Computed values

## ordered Al$_{0.75}$Ga$_{0.25}$As (P$\bar{4}$3m)
HSE06 hybrid DFT results
remark: doubtful: it includes the strain energy of another functional's geometry
E$_{mix}$ (ref. GaAs and AlAs, both F$\bar{4}$3m): 1.954 meV atom⁻¹